Simulation summary

Technetium substituting for hafnium in monoclinic hafnium oxide (charge 0, spin 3/2, about C1 symmetry, nucleus: Tc with 6 O at 1.93 to 2.16 Å, part of the defect and with the most spin) was studied in DD-PBE0 on HSE06 geometries (remark: not checked against measurements), where its quadrupole coupling constant C_Q of ⁹⁹Tc equals -9.97 MHz.
Tc on Ga's site in InGaZnO4 (space group P2/m) (Ga and Zn ordered in rows, charge +1, spin 3/2, about Cs symmetry, nucleus: Tc with 5 O at 1.89 to 2.09 Å, part of the defect and with the most spin) was studied in HSE06 (remark: not checked against measurements), where its quadrupole coupling constant C_Q of ⁹⁹Tc equals -53.4 MHz and its electric field gradient asymmetry parameter equals 0.19.